Crystal, Space group, Functional, Volume per atom [A^3/atom]
AlBSb2, C2/m, rev-vdW-DF2, 22.1
intermetallic ZrHfFe4, F-43m, DFT-PBEsol, 13.7